Formula; Method; d(Nb–C) at the transition state for the bond being cleaved [angstrom]; Absolute value of the transition-state imaginary frequency, frozen slab [cm^-1]; Bader charge on the adsorbate in the transition state (net) [e]; Zero-point energy contribution to the forward activation barrier [eV]
reaction Nb(CH2)* → Nb* + CH2* on Si-terminated NbSi2(10-12); rev-vdW-DF2; 2.88; 82; -0.42; -0.03